compound & symmetry & theory & ΔE$_f$ [eV per atom] \\
\hline
Cu1 Y1 Zr2 & P4mm, no. 99 & r2SCAN & -0.05 \\
Rh2 Sn1 Sr6 & Immm, no. 71 & r2SCAN & -0.35 \\
Cr1 Lu1 O6 Sr3 & R$\bar{3}$c, no. 167 & r²SCAN+U & -3.17 \\
ZnMn4N3 & P63/mmc & r2SCAN & -0.48 \\
Au2 Cl2 Cs6 O1 & C2/m, no. 12 & r²SCAN+rVV10 & -1.22 \\
Ni2 Sb1 Sc1 & P6$_3$/mmc, no. 194 & r2SCAN & -0.60 \\
Bi1 Ga1 In3 & P2$_1$/m, no. 11 & r²SCAN+rVV10 & 0.04 \\
B1 Bi1 O3 & Pna2$_1$, no. 33 & r2SCAN & -1.94 \\
Ra3Ge2B6O16 & P-1 & r2SCAN & -2.65 \\
CaNiAuSi2 & I-4m2 & r2SCAN & -0.53 \\
Rb2CaUSe4 & P2/m & r²SCAN+rVV10 & -1.78 \\
Pt2Ag4Au3 & P-1 & r2SCAN & -0.04 \\
Ga5 Mg4 Sc1 & P4/mmm, no. 123 & r2SCAN & -0.21 \\
BaCuSi2O6 & I41/acd & r²SCAN+U & -2.78 \\
Y2NiP & Amm2 & r2SCAN & -1.06 \\
La1 O1 Sc2 Zr1 & P4/mmm, no. 123 & r2SCAN & -1.18 \\